Calculated properties

* alane (AlH3) [Pnnm]: DFT (r2SCAN) vibrational free energy (50 K) 171 meV/atom, vibrational free energy (100 K) 171 meV/atom, vibrational free energy (200 K) 168 meV/atom, vibrational free energy (298 K) 161 meV/atom, vibrational free energy (600 K) 122 meV/atom, vibrational free energy (1000 K) 30 meV/atom
* Ca2GaO6Pt [P21/c]: DFT (r2SCAN) vibrational free energy (50 K) 63 meV/atom, vibrational free energy (100 K) 61 meV/atom, vibrational free energy (200 K) 53 meV/atom, vibrational free energy (298 K) 37 meV/atom, vibrational free energy (600 K) -50 meV/atom, vibrational free energy (1000 K) -220 meV/atom
* Cl2Cu2O [Fddd]: DFT (r2SCAN) vibrational free energy (50 K) 44 meV/atom, vibrational free energy (100 K) 40 meV/atom, vibrational free energy (200 K) 24 meV/atom, vibrational free energy (298 K) -1 meV/atom, vibrational free energy (600 K) -119 meV/atom, vibrational free energy (1000 K) -334 meV/atom
* B8La9Na3O27 [P-62m]: DFT (r2SCAN) vibrational free energy (50 K) 82 meV/atom, vibrational free energy (100 K) 81 meV/atom, vibrational free energy (200 K) 71 meV/atom, vibrational free energy (298 K) 54 meV/atom, vibrational free energy (600 K) -31 meV/atom, vibrational free energy (1000 K) -197 meV/atom
* AsCl2Pr3S5 [Cc]: DFT (r2SCAN) vibrational free energy (50 K) 33 meV/atom, vibrational free energy (100 K) 29 meV/atom, vibrational free energy (200 K) 10 meV/atom, vibrational free energy (298 K) -20 meV/atom, vibrational free energy (600 K) -153 meV/atom, vibrational free energy (1000 K) -389 meV/atom
* Ca2Al(SO4)2ClF2·4H2O [I4/m]: DFT (r2SCAN) vibrational free energy (50 K) 148 meV/atom, vibrational free energy (100 K) 147 meV/atom, vibrational free energy (200 K) 139 meV/atom, vibrational free energy (298 K) 125 meV/atom, vibrational free energy (600 K) 56 meV/atom, vibrational free energy (1000 K) -81 meV/atom
* Ag2FeSiS4 [Pc]: DFT (r2SCAN) vibrational free energy (50 K) 39 meV/atom, vibrational free energy (100 K) 34 meV/atom, vibrational free energy (200 K) 15 meV/atom, vibrational free energy (298 K) -15 meV/atom, vibrational free energy (600 K) -145 meV/atom, vibrational free energy (1000 K) -377 meV/atom
* FO2SbSr [P21/m]: DFT (r2SCAN) vibrational free energy (50 K) 49 meV/atom, vibrational free energy (100 K) 46 meV/atom, vibrational free energy (200 K) 31 meV/atom, vibrational free energy (298 K) 8 meV/atom, vibrational free energy (600 K) -104 meV/atom, vibrational free energy (1000 K) -310 meV/atom
* zinc cobaltite (ZnCo2O4) [Fd-3m]: r2SCAN+U vibrational free energy (50 K) 83 meV/atom, vibrational free energy (100 K) 82 meV/atom, vibrational free energy (200 K) 77 meV/atom, vibrational free energy (298 K) 66 meV/atom, vibrational free energy (600 K) 0.0 meV/atom, vibrational free energy (1000 K) -141 meV/atom
* potassium bismuth sulfide (KBiS2) [R-3m]: r2SCAN+rVV10 vibrational free energy (50 K) 26 meV/atom, vibrational free energy (100 K) 21 meV/atom, vibrational free energy (200 K) -2 meV/atom, vibrational free energy (298 K) -36 meV/atom, vibrational free energy (600 K) -185 meV/atom, vibrational free energy (1000 K) -441 meV/atom
* Al4GaSb5 [Imm2]: r2SCAN+rVV10 vibrational free energy (50 K) 34 meV/atom, vibrational free energy (100 K) 30 meV/atom, vibrational free energy (200 K) 11 meV/atom, vibrational free energy (298 K) -19 meV/atom, vibrational free energy (600 K) -152 meV/atom, vibrational free energy (1000 K) -388 meV/atom
* NaTl2RhF6 [Fm-3m]: DFT (r2SCAN) vibrational free energy (50 K) 39 meV/atom, vibrational free energy (100 K) 33 meV/atom, vibrational free energy (200 K) 13 meV/atom, vibrational free energy (298 K) -18 meV/atom, vibrational free energy (600 K) -153 meV/atom, vibrational free energy (1000 K) -390 meV/atom
* CaCs4F12Mg3 [R-3m]: DFT (r2SCAN) vibrational free energy (50 K) 42 meV/atom, vibrational free energy (100 K) 39 meV/atom, vibrational free energy (200 K) 23 meV/atom, vibrational free energy (298 K) -3 meV/atom, vibrational free energy (600 K) -122 meV/atom, vibrational free energy (1000 K) -337 meV/atom
* B4O14Sr5Te [P4/mnc]: DFT (r2SCAN) vibrational free energy (50 K) 85 meV/atom, vibrational free energy (100 K) 83 meV/atom, vibrational free energy (200 K) 72 meV/atom, vibrational free energy (298 K) 55 meV/atom, vibrational free energy (600 K) -31 meV/atom, vibrational free energy (1000 K) -197 meV/atom
* Mg2MoO6Ta [R3]: r2SCAN+U vibrational free energy (50 K) 70 meV/atom, vibrational free energy (100 K) 69 meV/atom, vibrational free energy (200 K) 62 meV/atom, vibrational free energy (298 K) 48 meV/atom, vibrational free energy (600 K) -31 meV/atom, vibrational free energy (1000 K) -190 meV/atom
* BeLiSb [P63mc]: DFT (r2SCAN) vibrational free energy (50 K) 49 meV/atom, vibrational free energy (100 K) 47 meV/atom, vibrational free energy (200 K) 35 meV/atom, vibrational free energy (298 K) 13 meV/atom, vibrational free energy (600 K) -91 meV/atom, vibrational free energy (1000 K) -288 meV/atom
* Ag2GeS2Se2Sr [C2]: DFT (r2SCAN) vibrational free energy (50 K) 25 meV/atom, vibrational free energy (100 K) 18 meV/atom, vibrational free energy (200 K) -8 meV/atom, vibrational free energy (298 K) -45 meV/atom, vibrational free energy (600 K) -203 meV/atom, vibrational free energy (1000 K) -472 meV/atom
* Cu2GeO3 [Cc]: DFT (r2SCAN) vibrational free energy (50 K) 58 meV/atom, vibrational free energy (100 K) 54 meV/atom, vibrational free energy (200 K) 39 meV/atom, vibrational free energy (298 K) 16 meV/atom, vibrational free energy (600 K) -93 meV/atom, vibrational free energy (1000 K) -292 meV/atom
* Ge10Sc11 [I4/mmm]: DFT (r2SCAN) vibrational free energy (50 K) 32 meV/atom, vibrational free energy (100 K) 29 meV/atom, vibrational free energy (200 K) 12 meV/atom, vibrational free energy (298 K) -16 meV/atom, vibrational free energy (600 K) -145 meV/atom, vibrational free energy (1000 K) -375 meV/atom
* Pr(HCO2)3 [R3m]: DFT (r2SCAN) vibrational free energy (50 K) 153 meV/atom, vibrational free energy (100 K) 152 meV/atom, vibrational free energy (200 K) 144 meV/atom, vibrational free energy (298 K) 130 meV/atom, vibrational free energy (600 K) 61 meV/atom, vibrational free energy (1000 K) -73 meV/atom
* BiGeSbO6 [P312]: DFT (r2SCAN) vibrational free energy (50 K) 69 meV/atom, vibrational free energy (100 K) 67 meV/atom, vibrational free energy (200 K) 58 meV/atom, vibrational free energy (298 K) 41 meV/atom, vibrational free energy (600 K) -45 meV/atom, vibrational free energy (1000 K) -214 meV/atom
* Ba11In6O3 [I4/mcm]: DFT (r2SCAN) vibrational free energy (50 K) 15 meV/atom, vibrational free energy (100 K) 6 meV/atom, vibrational free energy (200 K) -28 meV/atom, vibrational free energy (298 K) -73 meV/atom, vibrational free energy (600 K) -257 meV/atom, vibrational free energy (1000 K) -560 meV/atom
* Y3Zn11 [Immm]: DFT (r2SCAN) vibrational free energy (50 K) 25 meV/atom, vibrational free energy (100 K) 20 meV/atom, vibrational free energy (200 K) -2 meV/atom, vibrational free energy (298 K) -36 meV/atom, vibrational free energy (600 K) -184 meV/atom, vibrational free energy (1000 K) -439 meV/atom
* Cu2AlCrO4 [P-3m1]: r2SCAN+U vibrational free energy (50 K) 74 meV/atom, vibrational free energy (100 K) 72 meV/atom, vibrational free energy (200 K) 64 meV/atom, vibrational free energy (298 K) 49 meV/atom, vibrational free energy (600 K) -30 meV/atom, vibrational free energy (1000 K) -189 meV/atom
* InSnTe [R-3m]: r2SCAN+rVV10 (remark: Its ground state's k-mesh showed a far wider gap than its calculated bands have, so these runs had an insulator's smearing and k-points, and their numbers may be far off) vibrational free energy (50 K) 18 meV/atom, vibrational free energy (100 K) 10 meV/atom, vibrational free energy (200 K) -21 meV/atom, vibrational free energy (298 K) -63 meV/atom, vibrational free energy (600 K) -237 meV/atom, vibrational free energy (1000 K) -528 meV/atom
* CaHfLa2O6 [P21/c]: DFT (r2SCAN) vibrational free energy (50 K) 54 meV/atom, vibrational free energy (100 K) 52 meV/atom, vibrational free energy (200 K) 40 meV/atom, vibrational free energy (298 K) 19 meV/atom, vibrational free energy (600 K) -82 meV/atom, vibrational free energy (1000 K) -273 meV/atom
* Cu2MnSSnTe3 [Cm]: r2SCAN+rVV10 vibrational free energy (50 K) 25 meV/atom, vibrational free energy (100 K) 18 meV/atom, vibrational free energy (200 K) -7 meV/atom, vibrational free energy (298 K) -43 meV/atom, vibrational free energy (600 K) -197 meV/atom, vibrational free energy (1000 K) -462 meV/atom
* CdSb-type zinc monoarsenide: DFT (r2SCAN) vibrational free energy (50 K) 27 meV/atom, vibrational free energy (100 K) 23 meV/atom, vibrational free energy (200 K) 1 meV/atom, vibrational free energy (298 K) -31 meV/atom, vibrational free energy (600 K) -174 meV/atom, vibrational free energy (1000 K) -423 meV/atom
* B2O6ScSr [R-3]: DFT (r2SCAN) vibrational free energy (50 K) 84 meV/atom, vibrational free energy (100 K) 83 meV/atom, vibrational free energy (200 K) 72 meV/atom, vibrational free energy (298 K) 55 meV/atom, vibrational free energy (600 K) -30 meV/atom, vibrational free energy (1000 K) -194 meV/atom
* Ta3W [P4/mmm]: DFT (r2SCAN) vibrational free energy (50 K) 24 meV/atom, vibrational free energy (100 K) 19 meV/atom, vibrational free energy (200 K) -3 meV/atom, vibrational free energy (298 K) -37 meV/atom, vibrational free energy (600 K) -186 meV/atom, vibrational free energy (1000 K) -442 meV/atom
* AlC3V4 MAX phase [P63/mmc]: DFT (r2SCAN) vibrational free energy (50 K) 78 meV/atom, vibrational free energy (100 K) 78 meV/atom, vibrational free energy (200 K) 72 meV/atom, vibrational free energy (298 K) 61 meV/atom, vibrational free energy (600 K) -9 meV/atom, vibrational free energy (1000 K) -155 meV/atom
* Al2Y3 [P42/mnm]: DFT (r2SCAN) vibrational free energy (50 K) 28 meV/atom, vibrational free energy (100 K) 24 meV/atom, vibrational free energy (200 K) 4 meV/atom, vibrational free energy (298 K) -27 meV/atom, vibrational free energy (600 K) -166 meV/atom, vibrational free energy (1000 K) -410 meV/atom